Simulation summary

The reaction Sn-O + HBr → Sn-Br + H-O of one molecule with one Sn-O bond in SnO2 glass (at one 2.06 Å bond picked as typical, with the attacked Sn bonded to 5 O, and the leaving O to 3 Sn at angles of 119° and 131° to the bond, in the product) was studied in r2SCAN+rVV10 (remark: a learned potential made the glass; other bonds change too; the molecule falls apart with no barrier), where its partial charge of the attacked tin from Bader analysis equals 2.49 e, its partial charge (Bader) on the leaving O equals -1.33 e, its Bader charge q of the Br from the incoming molecule equals -0.51 e and its Bader effective charge of the H atom that undergoes transfer equals 0.65 e.